DFT results

compound; method; log10 of the density of mid-gap states [per eV and cm²]; work of separation [J/m²]
Pt on 1-plane Si on GaP(110); PBEsol; 14.20; 1.60
Au/H/2-layer Si/GaP(110); PBEsol; 13.46; 0.796
Rh/Ge(110) interface with an interlayer of 3 atomic layers of AlP; PBEsol; 13.41; 2.05
Ag/H/2-layer Si/GaP(110); PBEsol; 13.27; 0.292
Al–Si–GaAs(110) junction with 3 atomic planes of Si; PBEsol; 13.92; 2.09